With DFT (r2SCAN), we obtain for LaAg2PuO2Se2 (P4mm, tetragonal) an EFG tensor eigenvalue V_zz for O of 1.27 ×10²¹ V/m², a (V_xx − V_yy)/V_zz at the O site of 0.89, an O NQCC (absolute value) of 0.788 MHz and a maximum oxygen nuclear quadrupole resonance (NQR) frequency of 0.212 MHz.